DFT results

Crystal  Case  Method  Remark  Change in transition-state energy from the clean surface, with both energies relative to the gas [eV]
dissociation step *RhCl(CO) → *RhCl + *CO on O/Rh(111) with 7.9 O atoms per nm² already on the surface  1.01 nm² surface supercell  rev-vdW-DF2  this method missed its lab check on clean surfaces' barriers; the barrier may be too high, as the path starts above the reactants' lowest state; the layer rearranges into a higher form than its reference, and a lower one may exist; the search may have missed a lower arrangement of the layer  2.17